DFT results

tetragonal InB3N4 (P-4m2) was studied in r2SCAN+D3(BJ), where its electron effective mass equals 0.58 m_0.
monoclinic Pb4Sn2S2TeSe3 (C2) was studied in HSE12 (remark: doubtful), where its electron effective mass equals 0.15 m_0.
Within r2SCAN meta-GGA, orthorhombic Fr2Se2S (Cmc21) is found to have an electron effective mass of 0.62 m_0.
Within EV93, rhombohedral RbCa2O6At (R-3) is found to have an electron effective mass of 0.87 m_0.